MgZr6Al3C8 (Pm), wavelength: 633, thickness: 10; r2SCAN, for the best-conducting or the mean polarisation; lowest plasmon energy ħω_p (highest-conductivity or averaged polarization): 1.25 eV
LuC (Fm-3m), wavelength: 633, thickness: 10; r2SCAN, for the best-conducting or the mean polarisation; lowest plasmon energy ħω_p (highest-conductivity or averaged polarization): 3.11 eV
tetragonal Sc4AsS3 (I4/mmm); r2SCAN, for the best-conducting or the mean polarisation (remark: above a zero of ε1 at 2.08 eV that is too damped to count); lowest plasmon energy ħω_p (highest-conductivity or averaged polarization): 19.00 eV
TaSe2 (C2/m); r2SCAN, for the best-conducting or the mean polarisation (remark: above a zero of ε1 at 2.64 eV that is too damped to count); lowest plasmon energy ħω_p (highest-conductivity or averaged polarization): 21.54 eV
MoO2 (I41/a); r2SCAN, for the best-conducting or the mean polarisation (remark: above a zero of ε1 at 0.55 eV that is too damped to count); lowest plasmon energy ħω_p (highest-conductivity or averaged polarization): 11.17 eV
trigonal PrNdTe2 (P-3m1); r2SCAN+rVV10, for the best-conducting or the mean polarisation (remark: above a zero of ε1 at 1.98 eV that is too damped to count); lowest plasmon energy ħω_p (highest-conductivity or averaged polarization): 14.89 eV
NbN (Fm-3m); r2SCAN, for the best-conducting or the mean polarisation (remark: above a zero of ε1 at 3.73 eV that is too damped to count); lowest plasmon energy ħω_p (highest-conductivity or averaged polarization): 16.24 eV
cubic Li7MgCu4Ge3Si (P-43m); r2SCAN+rVV10, for the best-conducting or the mean polarisation; lowest plasmon energy ħω_p (highest-conductivity or averaged polarization): 2.08 eV